Simulation summary

When CH3OH(ads) → CH3O(ads) + H(ads) on Mo(110) at a CH2CHCHCH2 precoverage of 1.8 nm⁻² (1.12 nm² surface supercell) is calculated with rev-vdW-DF2 (remark: this method missed its lab check on clean surfaces' barriers; the layer has a lower arrangement that the search missed), the E_TS − E_IS, with the adsorbed reactant as initial state is 0.08 eV, the E_TS − E(separately adsorbed products) is 1.75 eV and the transition-state energy relative to that on the clean surface, both referenced to the gas phase is -0.05 eV.
When the dissociation of adsorbed RuOF4 into adsorbed RuOF3 and F on O-precovered Ru(0001) (9.8 O atoms per nm²) (1.02 nm² surface supercell) is calculated with rev-vdW-DF2 (remark: this method missed its lab check on clean surfaces' barriers; the layer rearranges into a higher form than its reference, and a lower one may exist; the barrier may be too high, as the path starts above the reactants' lowest state; the path may rise further; only an estimate, as no saddle converged), the E_TS − E_IS, with the adsorbed reactant as initial state is 0.66 eV.